First-principles data

At the r2SCAN meta-GGA level, SrAg2O2 (space group #141) shows a ρ_calc of 6.68 g/cm³, a ΔE vs. competing phases of 49 meV/atom and a cohesive energy (E_coh) of 3.92 eV per atom.

At the r2SCAN meta-GGA level, Hf4PdCu (space group #65) shows a ρ_calc of 12.90 g/cm³, a ΔE vs. competing phases of 6 meV/atom, a cohesive energy (E_coh) of 5.90 eV per atom and a density of states at the Fermi level of 0.61 per eV per atom.

According to r2SCAN meta-GGA, ScMoB4 (space group #71) has a ρ_calc of 5.59 g/cm³, a ΔE vs. competing phases of 35 meV/atom, a cohesive energy (E_coh) of 6.48 eV per atom and a density of states at the Fermi level of 0.31 per eV per atom.

According to r2SCAN+rVV10, PbCu2CdTe2S2 (space group #5) has a ρ_calc of 6.15 g/cm³, a ΔE vs. competing phases of 118 meV/atom, a cohesive energy (E_coh) of 3.27 eV per atom and a density of states at the Fermi level of 0.16 per eV per atom.

According to r2SCAN+rVV10, Er2NiIn2Sn4 (space group #65) has a ρ_calc of 8.72 g/cm³, a ΔE vs. competing phases of 19 meV/atom and a density of states at the Fermi level of 0.40 per eV per atom.

According to DFT-LDA, V4AlSn (space group #65) has a ρ_calc of 6.81 g/cm³, a ΔE vs. competing phases of -25 meV/atom and a density of states at the Fermi level of 0.55 per eV per atom.

At the r2SCAN meta-GGA level, Sc3TaRu3 (space group #160) shows a ρ_calc of 8.28 g/cm³, a ΔE vs. competing phases of 135 meV/atom, a cohesive energy (E_coh) of 6.03 eV per atom and a density of states at the Fermi level of 0.63 per eV per atom.

At the r2SCAN meta-GGA level, Nb2ReB2 (space group #127) shows a ρ_calc of 10.90 g/cm³, a ΔE vs. competing phases of -36 meV/atom, a cohesive energy (E_coh) of 7.29 eV per atom and a density of states at the Fermi level of 0.31 per eV per atom.

At the r2SCAN meta-GGA level, Tl2SnO3 (space group #62) shows a ρ_calc of 7.27 g/cm³, a ΔE vs. competing phases of 73 meV/atom and a cohesive energy (E_coh) of 3.88 eV per atom.

According to r2SCAN meta-GGA, Zr6AgIn (space group #119) has a ρ_calc of 7.34 g/cm³, a cohesive energy (E_coh) of 5.06 eV per atom and a density of states at the Fermi level of 0.776 per eV per atom.

According to r2SCAN meta-GGA, NaInNb(PO4)3 (space group #148) has a ρ_calc of 3.48 g/cm³, a ΔE vs. competing phases of -4 meV/atom and a cohesive energy (E_coh) of 5.50 eV per atom.

As measured, MnWO4 (P2/c) has a density of 7.2 g/cm³ (monoclinic, 298 K). According to r2SCAN+rVV10, hübnerite (manganese(II) tungstate) has a ρ_calc of 7.44 g/cm³, a ΔE vs. competing phases of -101 meV/atom and a cohesive energy (E_coh) of 6.22 eV per atom.

According to r2SCAN meta-GGA, Co3Zn5 (space group #123) has a ρ_calc of 8.35 g/cm³, a ΔE vs. competing phases of 61 meV/atom, a cohesive energy (E_coh) of 2.70 eV per atom and a density of states at the Fermi level of 0.27 per eV per atom.

According to rev-vdW-DF2, ThOs2Ge2 (space group I4/mmm) has a ρ_calc of 13.69 g/cm³, a ΔE vs. competing phases of 36 meV/atom and a density of states at the Fermi level of 0.59 per eV per atom.

At the r2SCAN+rVV10 level, Mg3In2Se6 (space group #146) shows a ρ_calc of 4.24 g/cm³, a ΔE vs. competing phases of 34 meV/atom and a cohesive energy (E_coh) of 3.52 eV per atom.

According to r2SCAN meta-GGA, Cs6RbS (space group C2/c) has a ρ_calc of 1.97 g/cm³, a ΔE vs. competing phases of 28 meV/atom, a cohesive energy (E_coh) of 1.42 eV per atom and a density of states at the Fermi level of 0.75 per eV per atom.

According to r2SCAN meta-GGA, DyCuGa3 (space group #119) has a ρ_calc of 8.32 g/cm³, a ΔE vs. competing phases of 12 meV/atom and a density of states at the Fermi level of 0.19 per eV per atom.

In experiments on SiAs2 (Pbam), the density is 4.3 g/cm³. According to rev-vdW-DF2, orthorhombic SiAs2 (space group Pbam) has a ρ_calc of 4.24 g/cm³ and a ΔE vs. competing phases of -18 meV/atom.

According to r2SCAN meta-GGA, Sc2RuAg3 (space group #123) has a ρ_calc of 8.00 g/cm³, a ΔE vs. competing phases of 13 meV/atom, a cohesive energy (E_coh) of 4.18 eV per atom and a density of states at the Fermi level of 0.34 per eV per atom.

According to r2SCAN+rVV10, ScInSe3 (space group Cmc21) has a ρ_calc of 5.15 g/cm³, a ΔE vs. competing phases of 62 meV/atom and a cohesive energy (E_coh) of 4.24 eV per atom.

At the r2SCAN meta-GGA level, Mg3ReN4 (space group Pmn21) shows a ρ_calc of 5.09 g/cm³ and a cohesive energy (E_coh) of 4.75 eV per atom.

At the r2SCAN meta-GGA level, MgFe2PdO6 (space group R3) shows a ρ_calc of 5.48 g/cm³, a ΔE vs. competing phases of 47 meV/atom and a cohesive energy (E_coh) of 4.78 eV per atom.

At the r2SCAN meta-GGA level, AgV2O6 (space group P-1) shows a ρ_calc of 4.87 g/cm³, a ΔE vs. competing phases of 17 meV/atom and a cohesive energy (E_coh) of 5.24 eV per atom.

At the r2SCAN meta-GGA level, Mn2CoGa (space group #44) shows a ρ_calc of 7.56 g/cm³, a ΔE vs. competing phases of 40 meV/atom, a cohesive energy (E_coh) of 3.74 eV per atom and a density of states at the Fermi level of 0.29 per eV per atom.